ωB97M-V//r2SCAN+rVV10 predicts that the reaction NH2* + H* → NH3(g) (recombinative desorption) at two neighbouring top atoms (B-NH2 and Ga-H) on otherwise H-covered GaN(0001) (H on three top atoms in four, 1.05 nm² cell) (remark: r2SCAN+rVV10 missed its lab check on barriers; the reference surface relaxed to a lower form) has an activation barrier of 1.69 eV, a reverse barrier (from the adsorbed products) of 0.70 eV and an overall barrier (largest rise from any state to a later one, desorption included) of 2.24 eV. r2SCAN+rVV10 gives the reaction C6H6N* + H2 → aniline + H* at a full inhibitor layer of aniline (bound by aniline → C6H6N* + ½ H2; 2.0 per nm²) on clean W(110) (1.48 nm² surface unit cell) (remark: this method missed its lab check on layers' densities and losses; a barrierless path may exist; includes a rearrangement of the surface; the adsorbed molecule has a nearly broken bond; the saddle covers only part of the step) an activation barrier (from the adsorbed state) of 0.24 eV. rev-vdW-DF2//r2SCAN+rVV10 gives the reaction O-H* + VOCl3 → O-VOCl2* + HCl (first ligand exchange) on hydroxylated α-cristobalite SiO2(101) with 4.9 single silanols per nm² (surface cell area 1.63 nm²) (remark: r2SCAN+rVV10 missed its lab check on barriers) an activation barrier (from the adsorbed state) of 0.52 eV, a transition-state energy (relative to the separated reactants) of 0.15 eV, a reverse barrier (from the adsorbed products) of 0.57 eV and an overall barrier (largest rise from any state to a later one, desorption included) of 0.52 eV. HSE06-D3(BJ)//r2SCAN+rVV10 gives the reaction Si3H8 → SiH(SiH3)2* + H* on amorphous Al2O3 with 7.2×10¹⁴ OH/cm² (1.11 nm² surface unit cell) (remark: r2SCAN+rVV10 missed its lab check on barriers; a higher saddle may lie on the way; includes a surface proton's move; one patch of a glass that a learned potential made; the slab has a lower form) an activation barrier (from the adsorbed state) of 1.54 eV.